Computed values

Compound  Symmetry  System  Method  Remark  E_surf [J/m²]
(1 0 0) ordered HgS0.4Te0.6 surface  I-4m2  8.9 Å thick film  PBEsol  doubtful: the cells may differ in a second way, such as a distortion that only some of them made, so their differences needn't come from the stated change  0.2
(0 1 0) Ba6PN2 surface  C2/m  6.2 Å thick film  PBEsol  -  0.4
(1 1 0) BeGeSb2 surface  I-42d  4.1 Å thick film  HSE06  doubtful: it includes the strain energy of another functional's geometry  0.6
(1 0 0) Y3Pt surface  Pnma  10.5 Å thick film  PBEsol  -  1.2
Pd2GeSi  P4mm  (110) surface, 9.6 Å film  r2SCAN  -  0.7
(1 1 0) Rh2Sn surface  Pnma  8.4 Å thick film  HSE06  doubtful: it includes the strain energy of another functional's geometry  1.8
(1 1 0) Ta2Co2AlSb surface  I-42d  8.2 Å thick film  r²SCAN+rVV10  doubtful: it includes the strain energy of another functional's geometry  2.7
(1 0 0) Ir2Pt surface  I4/mmm  5.5 Å thick film  r2SCAN  -  2.7
(10-10) MoPd5 surface  P-62m  8.3 Å thick film  EAM (force field)  -  1.6
Au4Ag5  I4/mmm  (110) surface, 18.3 Å film  r2SCAN  -  0.9
(1 1 0) Bi2SeO6 surface  Ccce  5.3 Å thick film  HSE06  -  0.1
(11-20) CaY2Te3 surface  P-3m1  8.7 Å thick film  r2SCAN  -  0.7
KLiRhF6  P312  (11-20) surface, 10.5 Å film  PBEsol  -  0.8
(1 0 1) WPd5Cu4 surface  P4/mmm  11.0 Å thick film  r²SCAN+SOC  doubtful: it includes the strain energy of another functional's geometry  1.9
Li2BaMg2Si2  R-3m  (10-10) surface, 5.2 Å film  HSE06  doubtful: it includes the strain energy of another functional's geometry  1.0
(1 1 0) RhCu4Zn5 surface  P4/mmm  6.3 Å thick film  MACE-MPA-0 (machine-learned potential)  doubtful: the cells may differ in a second way, such as a distortion that only some of them made, so their differences needn't come from the stated change  1.1
(1 0 0) La2PdO2 surface  I4/mmm  7.9 Å thick film  vdW-DF2  doubtful: it includes the strain energy of another functional's geometry  0.8
(0 1 0) Ag2InSe2S surface  Cc  18.7 Å thick film  SCAN+rVV10  doubtful: it includes the strain energy of another functional's geometry  0.5
(11-20) YbHgSn surface  P6_3mc  7.2 Å thick film  PBEsol  -  0.9
(0 1 0) Ga3Al2N2P3 surface  Cm  7.1 Å thick film  HSE06  -  0.8
(1 1 0) FePt5 surface  P4/mmm  7.7 Å thick film  r2SCAN  -  2.1
(1 0 0) Mg5Zn4 surface  I4/mmm  17.5 Å thick film  BEEF-vdW  doubtful: it includes the strain energy of another functional's geometry  0.7
(1 0 0) ordered Ga0.2Al0.8P0.2Sb0.8 surface  Imm2  8.5 Å thick film  PBEsol  -  0.6
(1 0 0) beta-molybdenum monoboride surface  Cmcm  4.7 Å thick film  AM05  doubtful: it includes the strain energy of another functional's geometry  4.2
(11-20) LiTiTe2 surface  P-3m1  9.7 Å thick film  r2SCAN  -  0.5
PuSbTe  P4/nmm  (100) surface, 4.3 Å film  PBEsol  -  0.7
(1 1 0) Y2PdGa surface  Fm-3m  7.4 Å thick film  MACE-MPA-0 (machine-learned potential)  -  0.9
(0 0 1) Mn2VS4 surface  C2/m  15.6 Å thick film  PBEsol  -  1.5
(1 0 0) ordered Sr0.5Ca0.5CrO4 surface  I-4m2  11.1 Å thick film  r²SCAN+rVV10  -  0.4
(1 1 0) Mo3Cr surface  P4/mmm  6.5 Å thick film  PBEsol  -  3.2
(1 1 0) TiAgAl2 surface  P4mm  10.5 Å thick film  HSE06  doubtful: it includes the strain energy of another functional's geometry  1.3
(1 1 0) RuRhPt2Al4 surface  P4mm  8.7 Å thick film  r2SCAN  -  1.6